Computed values

1. HfTiSi4 (Pmma): HSE06 electronic DOS in a window of about ±0.4 eV centered on the Fermi energy 0.209 states/eV per atom